DFT-PBE run on zinc silicate in I-42d finished: formation energy = -2.01 eV/atom [measured: Zn2SiO4 (trigonal, R-3): formation enthalpy -1642 kJ/mol, or -2.431 eV/atom]